Simulation summary

[GGA-PBEsol] TaMoNiAl (space group F-43m), (110) surface, 6.5 Å film: γ_surf = 2.33 J/m²
[r²SCAN] Y2Cu3AlGa (space group Cm): bulk modulus = 88 GPa
[GGA-PBEsol] hexagonal YAg6Al4 (space group P-6m2), neutral Al vacancy (V_Al) (10-fold site), supercell of 33 atoms: density of electronic states g(E) within roughly 0.4 eV on either side of the Fermi level = 0.403 states/eV per atom
[HSEsol] monoclinic La4AuBr5 (space group C2/m): calculated E_g = 0.00 eV
[GAM] orthorhombic In2MnTeO8 (space group Cmmm): largest atomic spin magnetic moment = 3.074 Bohr magnetons
[PBEsol+DMFT] Mg6CoSn2 (space group P-62m), neutral Sn-on-Mg antisite (13-fold site), 27-atom cell: maximum long-time d-shell magnetic moment in the paramagnetic phase = 0.329 Bohr magnetons, max. instantaneous d moment = 1.421 Bohr magnetons
[r²SCAN] triclinic Pt4Pd5In4 (space group P-1), substitutional Sn on the In site (Sn_In) (site 2 of 2), substituted fraction x = 1/8: density of electronic states g(E) within roughly 0.4 eV on either side of the Fermi level = 0.416 states/eV per atom
[HSE06] tetragonal ErMn2Si2 (space group I4/mmm): magnetic moment = 1.84 μB per atom
[r²SCAN] orthorhombic HfZrN2 (space group Pmmn), substitutional W on the Hf site (W_Hf), substituted fraction x = 1/8: density of electronic states g(E) within roughly 0.4 eV on either side of the Fermi level = 0.281 states/eV per atom
[r²SCAN] orthorhombic PtNi3 (space group Cmmm), neutral Ni-on-Pt antisite (Ni_Pt), supercell of 32 atoms: density of electronic states g(E) within roughly 0.4 eV on either side of the Fermi level = 1.090 states/eV per atom, spin polarisation near the Fermi level = -72.69 %, net spin magnetic moment per cell = 22.53 Bohr magnetons, largest atomic spin magnetic moment = 0.874 Bohr magnetons
[HSE06] (010) orthorhombic Pb2SnS3 surface (space group Imm2), d_slab = 8.8 Å: γ_surf = 0.22 J/m²
[GGA-PBEsol] (110) tetragonal Sr3Ca4Zn surface (space group P4/mmm), d_slab = 5.5 Å: density of electronic states g(E) within roughly 0.2 eV on either side of the Fermi level = 1.203 states/eV per atom